Calculated properties

Compound	Symmetry	Functional	Result
Tl₂CdBr₈	P-3, no. 147	rev-vdW-DF2	net magnetization 0.00 Bohr magnetons per atom
Ge₇Si₅	P31m, no. 157	r²SCAN+rVV10	crystallographic density Dx 4.20 g cm⁻³; energy relative to competing phases 26 meV/atom; cohesion energy 4.35 eV atom⁻¹
KNa₂BP₂	P2₁/c, no. 14	hybrid DFT (HSE06)	calculated direct gap Eg^dir 3.00 eV
Na₃Au₃Bi₂	R-3m, no. 166	r²SCAN+rVV10	average volume per atom 25.1 Å3/atom